First-principles data

Q: What does rev-vdW-DF2 give for the band of the antisymmetric N-H stretch of weakly hydrogen-bonded NH2 bonded to Si (one mode per cell) at the reacting site after the step N-H* + SiMe3(NMe2) → N-SiMe3* + HNMe2 on Si(100)-(2×1), with one NH2 and one H on each dimer, and every NH2 on the same side of the row (1.2 nm² cell) (remark: the product may have lower forms)?
A: The harmonic wavenumber is 3470 cm-1.

Q: What does r2SCAN give for a C–O defect pair (C_Si–O_N) in beta-silicon nitride (charge -2, C1 symmetry, local vibrational mode: the 2nd highest of 2 found about its light atoms, in a phonon gap) (remark: its lab check passed, but had no case like this; may lie within the host's longitudinal optical band)?
A: The harmonic wavenumber is 761 cm-1 and the harmonic wavenumber (¹³C in place of ¹²C at the defect's C) is 754 cm-1.

Q: What does r²SCAN+rVV10 give for the band of the torsion of OH bonded to Hf (mixed with the Hf-O stretch of OH bonded to Hf; 4 modes per cell) at the reacting site before the step O-H* + HfI4 → O-HfI3* + HI on hydroxylated monoclinic HfO2(-111), with 2.3 terminal OH and 2.3 bridging OH per nm² (1.3 nm² cell) (remark: such values missed their lab check in r2SCAN+rVV10; less sure, as it couples to atoms that were held)?
A: The harmonic wavenumber (intensity-weighted mean) is 536 cm-1 and the harmonic wavenumber with D in place of H is 446 cm-1.

Q: What does r²SCAN+rVV10 give for the band of the rock of CH3 bonded to N (mixed with the antisymmetric deformation of CH3 bonded to N; the highest in wavenumber of 3 such; one mode per cell) at the reacting site after the step O-H* + Mo(NtBu)2(NMe2)2 → O-Mo(NtBu)2(NMe2)* + HNMe2 on α-cristobalite SiO₂(101) surface with 4.9 single silanol groups per nm² (1.6 nm² per periodic cell) (remark: such values missed their lab check in r2SCAN+rVV10; the product may have lower forms)?
A: The harmonic wavenumber is 1277 cm-1.

Task: estimate the RPBE at r²SCAN's lattice result for a C–O defect pair (Cᵢ–Oᵢ) in 4H-silicon carbide [P6₃mc] (4H polytype, charge +1, Cs symmetry, local vibrational mode: the 3rd highest of 4).
Answer: harmonic wavenumber 1028 cm-1

Q: What does HSE06 at r²SCAN's lattice give for a C–Cu defect pair (C_O–Cuᵢ) in corundum (alumina) (charge -1, C1 symmetry, local vibrational mode: the 2nd highest of 2) (remark: its lab check passed, but had no case like this)?
A: The harmonic wavenumber is 941 cm-1.